Computed values

Ti₂HfCN₂ (I4/mmm, No. 139), neutral Ti vacancy, 30-site supercell, all Δμ = 0 relative to the elemental phases / PET-OMat-S (machine-learned potential) / formation energy: 3.8 eV
Na2Sr2CS (P-6), neutral C interstitial, 36-atom cell, from the pure elements / PBEsol (remark: doubtful) / formation energy: -0.6 eV